Computed values

ordered In$_{0.25}$Al$_{0.75}$Te (P6$_{3}$mc, #186)
functional: r2SCAN+D3(BJ)
lowest zone-center optical phonon frequency (negative if imaginary): 10.98 cm⁻¹

WRu$_{3}$Ge$_{4}$ (R3, #146)
functional: LDA
near-Fermi-level density of states (DOS, window half-width ≈ 0.2 eV): 0.698 states/eV per atom

Ag2MgSiTe4 (I-42m)
functional: PBE0
calculated energy gap: 2.0 eV

Pb$_{3}$SiGe$_{4}$ (Amm2, #38)
functional: PET-MAD-S 1.6 (machine-learned potential)
mean atomic volume: 29 Å³ per atom

tetragonal CHN, at 6 GPa
functional: HSE06+D3
mean atomic volume: 10 Å³ per atom

ZrPdAgSn (F-43m, #216)
functional: r²SCAN
remark: without LO-TO splitting
highest phonon wavenumber at q = 0 (without LO–TO splitting): 153 cm⁻¹

In4Ga3P3As4 (R3m)
functional: PET-OMat-S (machine-learned potential)
remark: without LO-TO splitting
highest phonon wavenumber at q = 0 (without LO–TO splitting): 339 cm⁻¹

strontium monoaluminate (C2, #5)
functional: r²SCAN
lowest zone-center optical phonon frequency (negative if imaginary): 72.17 cm⁻¹
average electronic part of the relative permittivity: 2.752
mean long-wavelength refractive index: 1.659
measured: SrAl2O4 (P21): refractive index = 1.663 (at 589 nm, greatest principal value)

delafossite RhPdO$_{2}$
functional: PBEsol
ΔH$_{f}$: -0.6 eV atom⁻¹

MgTiPd$_{2}$ (Fm-3m, #225)
functional: HSE06
remark: without LO-TO splitting
highest phonon wavenumber at q = 0 (without LO–TO splitting): 291 cm⁻¹

ordered Si$_{0.5}$Ge$_{0.5}$O$_{2}$ (P1, #1), +1% biaxial strain in the (100) plane
functional: r²SCAN
mean atomic volume: 13 Å³ per atom

CuAsSe (P-3m1, #164)
functional: HSE06
ΔH$_{f}$: -0.1 eV atom⁻¹